compound; symmetry; case; functional; remark; magnetic moment per atom [μ_B/atom]
CdCoMnSi (110); P4mm; 7.8 Å film; LDA; -; 0.7
MnYGe; -; thin (001)-oriented layer, about 14 Å thick (on the ordered crystal's own axes), with La for the outermost Y; LDA (VWN); -; 0.7
Fe₂GeO₅ (001); Cmcm; 4.7 Å film; GGA-PBEsol; -; 0.8
Ir2Co3Ag; P3m1; (11-20) surface, 8.0 Å film; r²SCAN; -; 1.2
MoNaF₆ (001); Fm3̄m; 4.2 Å film; GGA-PBEsol; -; 0.1
CoSrAsO₆ (112̄0); P312; 7.3 Å film; HSE; -; 0.2
Ga₃Co₄Hf₂; C2/m; -; WC; -; 0.2
Fe₂La₃B₂N₃; I4/mmm; -; OFR2; -; 0.3
CoTeO₃ (001); Pnma; 5.3 Å film; HSE; not the ground state; 0.6
VZr₂S₄Te₂; Cm; two-dimensional structure, 2 layers; rVV10; -; 0.1
K3MoSe4; I-43m; -; GGA-PBEsol; -; 0.1
FeMn (101̄0); P3̄m1; 4.2 Å film; PBEsol+SOC; doubtful; 0.4
SnMn₃; -; thin (101̄0)-oriented layer, about 9 Å thick, with Ge for the outermost Sn; HSEsol; -; 2.8
Sn₃FeCa (100); I4mm; 4.7 Å film; HSE; -; 0.5
IrCs₂Cl₄Br₂ (100); I4/mmm; 3.7 Å film; HSE; -; 0.1
AlNi₃U₂ (101̄0); P6₃/mmc; 4.5 Å film; GGA-PBEsol; -; 0.7
MoYO₃ (100); Pnma; 11.8 Å film; HSE12s; not the ground state; 0.6
ZrMnSrN₃ (001); P2₁/m; 14.6 Å film; HISS; -; 0.5
Rh₄Cr₃Mo (100); I4/mmm; 3.7 Å film; GGA-PBEsol; "not the ground state; doubtful: the run may have ended in a false, metastable or unconverged electronic or spin state"; 0.9
NiMn₅Pd₂Pt₄Fe₄; P2/m; -; r²SCAN; "not the ground state; doubtful: it relaxed to a cell whose proportions differ from the given one's by over 8%"; 2.2
PtFe₂Mn (100); I4/mmm; 5.4 Å film; GGA-PBEsol; not the ground state; 2.4
GaPdPr; Pnma; -; HISS; -; 0.7
Co₂Rh (001); P4/nmm; 10.4 Å film; r²SCAN; -; 1.6
FeNb₄Ta; C2/m; -; GGA-PBEsol; -; 0.0
CuNb₂; -; thin (001)-oriented layer, about 9 Å thick, with Cr for the outermost Nb; PBEsol+SOC; -; 0.6
RhFe₂Ti (110); F4̄3m; 4.2 Å film; vdW-DF; doubtful; 1.1
Cu₂GdGe₂; I4/mmm; -; r2SCAN+SOC; -; 1.4
MnSrBa₂S₆; Fm3̄m; -; GGA-PBEsol; -; 0.3
Pt₅Fe₄Nb (110); P4/mmm; 7.7 Å film; r²SCAN; -; 1.4
NiPt₂Fe₄; I4mm; -; r²SCAN; -; 1.8
CaPdMnGe2; I-4m2; -; HSE; -; 0.8
MoTiV₂O₈ (010); Immm; 9.8 Å film; GGA-PBEsol; -; 0.3